Computed values

Q: What does BEEF-vdW give for Al1 Li1 Pd1 Ti1 [F-43m] (remark: without LO-TO splitting)?
A: The highest optical phonon frequency at Γ is 473 cm-1.